Computed values

Q: What does MS-B86bl give for a (110)-cut slab of Au3 Sb1 Sn2 (ca. 13 Å thick, in the ordered crystal's own setting, outermost Sn sites occupied by In)?
A: The DOS within ~0.2 eV of EF is 0.360 states/eV per atom.

Task: estimate the HISS result for Ru1 V3(110) surface [Fm-3m] (4.2 Å thick) (remark: doubtful).
Answer: DOS within ~0.2 eV of EF 0.662 states/eV per atom

Q: What does DFT (PBEsol) give for B1 Fe2 Si1 Y1 [I4mm] (remark: doubtful: it relaxed to a cell whose proportions differ from the given one's by over 8%)?
A: The DOS within ~0.2 eV of EF is 0.840 states/eV per atom, the spin polarization near the Fermi level is -38.87 %, the modulus of rigidity (Hill average) is 85.51 GPa, the Hill-averaged Young's modulus is 212.9 GPa, the elastic stiffness coefficient c11 is 263.9 GPa and the elastic stiffness coefficient c12 is 85.14 GPa.

Q: What does rev-vdW-DF2 give for a (110)-cut slab of Ag8 Sc1 Zn2 (ca. 8 Å thick, in the ordered crystal's own setting, outermost Ag sites occupied by Cd)?
A: The DOS within ~0.2 eV of EF is 0.457 states/eV per atom.

Task: estimate the r²SCAN+D4 result for Al1 In3 P4(11-20) surface [R-3m] (5.7 Å thick).
Answer: DOS within ~0.2 eV of EF 0.487 states/eV per atom

Task: estimate the r²SCAN+rVV10 result for a sheet of SnReS4 [Pmma] (1 layer).
Answer: DOS within ~0.2 eV of EF 0.394 states/eV per atom

Task: estimate the BEEF-vdW result for the (110) surface of Ti3Ru [Fm-3m] (8.8 Å film).
Answer: DOS within ~0.2 eV of EF 1.472 states/eV per atom, spin polarization near the Fermi level -6.61 % and maximum site-projected spin moment 0.967 μB

Task: estimate the optB88-vdW result for Ag1 W3(010) surface [Immm] (8.8 Å thick).
Answer: DOS within ~0.2 eV of EF 0.830 states/eV per atom

Task: estimate the r²SCAN+D3(BJ)-ATM result for the (110) surface of Rh2ZnGe [P4/mmm] (6.4 Å film).
Answer: DOS within ~0.2 eV of EF 0.461 states/eV per atom

Q: What does DFT (PBEsol) give for Ca1 Co2 Sb2 [I4/mmm]?
A: The DOS within ~0.2 eV of EF is 0.583 states/eV per atom, the spin polarization near the Fermi level is 11.39 % and the maximum site-projected spin moment is 0.674 μB.

Q: What does r2SCAN meta-GGA give for Co4 Fe4 Ni5(100) surface [I4/m] (13.4 Å thick)?
A: The DOS within ~0.2 eV of EF is 0.592 states/eV per atom, the spin polarization near the Fermi level is -49.43 % and the maximum site-projected spin moment is 3.329 μB.

Q: What does DFT (PBEsol) give for Au1 La8 Zn2(100) surface [C2/m] (9.0 Å thick)?
A: The DOS within ~0.2 eV of EF is 1.142 states/eV per atom.

Task: estimate the DFT (PBEsol) result for a (110)-cut slab of Hf1 Mn1 Rh1 Ti1 (ca. 9 Å thick, outermost manganese exchanged for copper).
Answer: DOS within ~0.2 eV of EF 0.739 states/eV per atom

Q: What does HSE06 hybrid DFT give for Au2 Ni4 Sn7(100) surface [C2/m] (19.7 Å thick)?
A: The DOS within ~0.2 eV of EF is 0.346 states/eV per atom.

Task: estimate the r2SCAN meta-GGA result for Rh1 W1(110) surface [P4/mmm] (5.8 Å thick).
Answer: DOS within ~0.2 eV of EF 0.979 states/eV per atom

Task: estimate the PBEsol+SOC result for Co2 Se2 Tl1(101) surface [I4/mmm] (3.6 Å thick).
Answer: DOS within ~0.2 eV of EF 0.917 states/eV per atom and magnitude of the largest atomic orbital magnetic moment 0.053 μB

Task: estimate the rVV10 result for a nanosheet of Pt1 S6 V2 [C2/m] (1L).
Answer: DOS within ~0.2 eV of EF 0.192 states/eV per atom

Q: What does r2SCAN meta-GGA give for a (110)-cut slab of Ag5 Zr3 (~7 Å thick)?
A: The DOS within ~0.2 eV of EF is 0.719 states/eV per atom.

Task: estimate the r2SCAN meta-GGA result for C1 Hf6 N5(010) surface [Cmmm] (6.8 Å thick) (remark: doubtful).
Answer: DOS within ~0.2 eV of EF 0.192 states/eV per atom

Task: estimate the mBEEF result for Ni1 P3 W2(100) surface [C2/m] (18.2 Å thick).
Answer: DOS within ~0.2 eV of EF 0.469 states/eV per atom

Q: What does r2SCAN meta-GGA give for Ge2 Pt1 Zr2(100) surface [P4/mbm] (13.1 Å thick)?
A: The DOS within ~0.2 eV of EF is 0.486 states/eV per atom.

Q: What does DFT (PBEsol) give for Co2 Fe1 Rh1(100) surface [I-4m2] (5.4 Å thick)?
A: The DOS within ~0.2 eV of EF is 1.349 states/eV per atom, the spin polarization near the Fermi level is -48.09 % and the maximum site-projected spin moment is 3.009 μB.

Task: estimate the DFT (PBEsol) result for Ba5 Mg1 Sr4(101) surface [P4/mmm] (12.9 Å thick) (remark: doubtful).
Answer: DOS within ~0.2 eV of EF 1.719 states/eV per atom

Q: What does r2SCAN meta-GGA give for the (100) surface of NdRu2Ge2 [I4/mmm] (6.3 Å film)?
A: The DOS within ~0.2 eV of EF is 0.668 states/eV per atom.